Simulation summary

With DD-r2SCAN, we obtain for a S<sub>C</sub>-v<sub>C</sub> pair in 4H-SiC (P6<sub>3</sub>mc, #186) (both defect sites at hexagonal (h) C positions, net magnetization 1 μB in charge state +1 and 0 μB in charge state 0) (remark: such values missed their lab check) an E(q = +1, R<sub>eq</sub> of q = 0) − E(q = +1, R<sub>eq</sub> of q = +1) of 0.54 eV, a Huang–Rhys factor in charge state +1, starting from the geometry of charge state 0 of 13, an effective phonon energy at charge +1, +1/0 configuration coordinate of 38 meV, an E(q = 0, R<sub>eq</sub> of q = +1) − E(q = 0, R<sub>eq</sub> of q = 0) of 0.59 eV, a Huang–Rhys factor in charge state 0, starting from the geometry of charge state +1 of 12 and an effective phonon energy at charge 0, +1/0 configuration coordinate of 43 meV.